Calculated properties

| formula | space group | method | remark | energy of mixing from Ge2CSi7 and SnGe2Si7 in the P1 structure [meV/atom] |
|---|---|---|---|---|
| SnGe4CSi14 | P1 | revPBE | doubtful: it includes the strain energy of another functional's geometry | 7.259 |